Nb₃VAu₂ (P1) was studied in r2SCAN, where its D_calc equals 11.72 g/cm^3, its mean distance to the closest neighbouring atom equals 2.740 Å, its mean V–neighbor distance (10 nearest neighbors) equals 2.804 Å and its mean Nb–neighbor distance (10 nearest neighbors) equals 2.844 Å.

A15 V₃Pt ((001) in-plane biaxial strain of +0.8%) was studied in r2SCAN, where its D_calc equals 10.44 g/cm^3, its mean distance to the closest neighbouring atom equals 2.462 Å, its minimum first-shell distance around V equals 2.380 Å, its maximum first-shell V–neighbour separation r_max equals 2.948 Å and its out-of-plane strain normal to (001) equals -0.499 %.

Fe3Zn (P4/mmm) was studied in r2SCAN, where its D_calc equals 7.847 g/cm^3, its mean distance to the closest neighbouring atom equals 2.485 Å, its a-axis length equals 2.485 Å, its unit cell dimension c equals 7.984 Å and its average distance from the Fe site to its 12 nearest neighbors equals 2.600 Å.

Within r2SCAN, Ti₂NiB₂ (P4/mbm) is found to have a D_calc of 5.653 g/cm^3, a mean distance to the closest neighbouring atom of 2.112 Å, an a-axis length of 5.504 Å, a unit cell dimension c of 3.415 Å and an average distance from the Ni site to its 12 nearest neighbors of 2.502 Å.

MgCdIn₄O₈ (F-43m) was studied in r2SCAN, where its D_calc equals 6.422 g/cm^3, its mean distance to the closest neighbouring atom equals 2.132 Å, its a-axis length equals 9.081 Å, its mean Cd–neighbor distance (4 nearest neighbors) equals 2.169 Å and its mean Mg–neighbor distance (4 nearest neighbors) equals 2.071 Å.

Within rVV10, Ga₄Sn₃GeSe₄ (Cm) is found to have a D_calc of 4.929 g/cm^3, a mean distance to the closest neighbouring atom of 2.590 Å, an a-axis length of 23.26 Å, a unit cell dimension b of 4.134 Å, a unit cell dimension c of 7.210 Å and a conventional unit cell angle β of 95.81 °.

Within r2SCAN, Ta₄As₅P₃ (P1) is found to have a D_calc of 9.560 g/cm^3, a mean distance to the closest neighbouring atom of 2.526 Å, an a-axis length of 4.897 Å, a unit cell dimension b of 6.756 Å, a unit cell dimension c of 6.916 Å and a mean As–neighbor distance (5 nearest neighbors) of 2.674 Å.

Within r2SCAN, Ti3Ir2AuGa2Al (Amm2) is found to have a D_calc of 10.66 g/cm^3, a mean distance to the closest neighbouring atom of 2.625 Å, an a-axis length of 3.022 Å, a unit cell dimension b of 12.63 Å, a unit cell dimension c of 7.276 Å and an average distance from the Au site to its 11 nearest neighbors of 2.740 Å.

Within r2SCAN, ScZrP₂ (I4₁/amd) is found to have a D_calc of 4.431 g/cm^3, a mean distance to the closest neighbouring atom of 2.643 Å, an a-axis length of 5.289 Å, a unit cell dimension c of 10.62 Å and an average distance from the Zr site to its 6 nearest neighbors of 2.652 Å.

GaB3N4 (P-43m) was studied in r2SCAN, where its D_calc equals 4.572 g/cm^3, its mean distance to the closest neighbouring atom equals 1.651 Å, its a-axis length equals 3.859 Å, its mean B–neighbor distance (4 nearest neighbors) equals 1.627 Å and its mean Ga–neighbor distance (4 nearest neighbors) equals 1.820 Å.

Li₂CdGeSe₂S₂ (P1) was studied in HSE06, where its D_calc equals 3.763 g/cm^3, its mean distance to the closest neighbouring atom equals 2.355 Å, its a-axis length equals 5.802 Å, its unit cell dimension b equals 5.806 Å, its unit cell dimension c equals 6.831 Å and its average distance from the Li site to its 4 nearest neighbors equals 2.515 Å.

Within r2SCAN, TaAgPtNi (I-4m2) is found to have a D_calc of 15.18 g/cm^3, a mean distance to the closest neighbouring atom of 2.700 Å, an a-axis length of 3.819 Å, a unit cell dimension c of 8.139 Å and an average distance from the Ag site to its 12 nearest neighbors of 2.760 Å.